Calculated properties

Q: What does r2SCAN meta-GGA give for TiHfSi₂ (Cmmm) (under an applied pressure of 20 GPa) (remark: doubtful)?
A: The mean Fermi speed is 4.955 10⁵ m/s.

Q: What does r2SCAN meta-GGA give for NiCo₂Fe (P4/mmm) (remark: doubtful)?
A: The mean Fermi speed is 3.850 10⁵ m/s.

Task: estimate the DFT (PBEsol) result for HfH₂ (I4/mmm) (in the unit cell of TiH₂) (remark: doubtful).
Answer: mean Fermi speed 4.543 10⁵ m/s

Task: estimate the r2SCAN meta-GGA result for L11 CuNi (R-3m).
Answer: mean Fermi speed 3.723 10⁵ m/s

Q: What does DFT (PBEsol) give for PtRhMo₂ (Pmm2) ((100) in-plane biaxial strain of +1.6%) (remark: doubtful)?
A: The mean Fermi speed is 4.080 10⁵ m/s.

Task: estimate the r2SCAN meta-GGA result for L12 Cu₃Pd (Pm-3m) ((001) in-plane biaxial strain of +2%) (remark: doubtful).
Answer: mean Fermi speed 7.520 10⁵ m/s

Q: What does DFT-LDA give for SnAuZnLi (F-43m) (remark: doubtful)?
A: The mean Fermi speed is 10.76 10⁵ m/s.

Q: What does DFT (PBEsol) give for HfCrN2 (P-6m2)?
A: The mean Fermi speed is 1.619 10⁵ m/s.